DFT results

| Formula | Case | Method | Remark | ¹⁷O quadrupole coupling constant (C_Q) [MHz] |
|---|---|---|---|---|
| InGaZnO4 (amorphous, low density, 5.53 g/cm³) | O atom (bonded to 2 Ga and 1 Zn at 1.86 to 1.90 Å), undefected host, quenched structure no. 6 | LAK on r2SCAN geometries | such values missed their lab check; a learned potential made the glass | 4.45 |